First-principles data

1. orthorhombic YMgZn (Pnma, #62): r²SCAN E_f -0.30 eV atom⁻¹
2. monoclinic Na2PtIr2S6 (C2/m, #12): r²SCAN average atomic basin volume of sodium from Bader analysis 9.6 Å³, average atomic basin volume of platinum from Bader analysis 16.3 Å³, average atomic basin volume of iridium from Bader analysis 16.2 Å³, average atomic basin volume of sulfur from Bader analysis 24.3 Å³
3. P2Se7 (P21/c): r2SCAN+rVV10 E_f -0.04 eV atom⁻¹
4. tetragonal SrMg4Rh2 (P4_2/mnm, #136): r²SCAN Sr 4d partial density of states at the Fermi level per eV per Sr atom 0.33, Rh 4d partial density of states at the Fermi level per eV per Rh atom 0.36
5. monoclinic Ba8PtN2 (C2/m, #12): r2SCAN+rVV10 average atomic basin volume of barium from Bader analysis 56.8 Å³, average atomic basin volume of platinum from Bader analysis 45.4 Å³, average atomic basin volume of nitrogen from Bader analysis 25.6 Å³
6. monoclinic Cs2Na3I5 (C2/m, #12): r2SCAN+rVV10 5p-projected electron count per Cs site in the occupied bands 6.0, occupied Cs 5p band centre relative to the VBM -7.11 eV, 5p-projected electron count per I site in the occupied bands 5.7, occupied I 5p band centre relative to the VBM -0.84 eV
7. EuPdIn4 (Cmcm): r²SCAN elastic tensor component C44 26.6 GPa, elastic tensor component C55 45.4 GPa, elastic tensor component C66 27.7 GPa
8. orthorhombic Y3RhIr2ZnIn2 (Amm2, #38): r²SCAN unscreened Drude ħω_p 3.16 eV, minimum unscreened plasma energy over polarizations 2.80 eV, energy of the lowest plasmon mode 13.45 eV, LSPR quality factor −ε′/ε″ (λ = 633 nm) 0.11, total solar absorptance of an opaque surface 40 %, daylight transmittance of a 10 nm film 27 %
9. orthorhombic La3PtSi3 (Imm2, #44): r²SCAN 5d-projected electron count per La site in the occupied bands 2.1, occupied La 5d band center relative to the Fermi level -2.14 eV, 4f-projected electron count per La site in the occupied bands 0.2, occupied La 4f band center relative to the Fermi level -1.67 eV, 5d-projected electron count per Pt site in the occupied bands 8.9, occupied Pt 5d band center relative to the Fermi level -3.80 eV
10. tetragonal Sr4MgFe2O6S2 (P-4m2, #115): r²SCAN principal EFG component Vzz at the Mg site -0.44 ×10²¹ V/m², electric field gradient asymmetry η at the magnesium nucleus 0.00, modulus of the magnesium nuclear quadrupole coupling e²Qq/h 2.14 MHz, max. NQR freq. (Mg) 0.642 MHz, principal EFG component Vzz at the Fe site 3.64 ×10²¹ V/m², electric field gradient asymmetry η at the iron nucleus 0.08
11. hexagonal Ca3PdIn3Si2 (P-62m, #189): r²SCAN interband imaginary permittivity ε″ at 3 eV 14, interband imaginary permittivity ε″ at 5 eV 5.4
12. triclinic Ti3Nb4V2 (P-1, #2): r²SCAN E_f 0.05 eV atom⁻¹
13. monoclinic Na2Sc2NpSe6 (C2/m, #12): r2SCAN+rVV10 magnetic moment per atom 0.00 μ_B/atom
14. orthorhombic Y3FeB7 (Cmcm, #63): r²SCAN μ0M 0.054 T, spin polarization at EF -10 %
15. tetragonal Ce3BiO4 (P4/mmm, #123): r2SCAN+U minimum cerium–oxygen bond distance d_min 2.28 Å, minimum cerium–bismuth bond distance d_min 3.68 Å
16. orthorhombic Nd2Ti3O8Cl2 (Pbcn, #60): r²SCAN mh* along a 1.0 m_0, hole effective mass along the c axis 3.0 m_0, hole effective mass along the b axis 10 m_0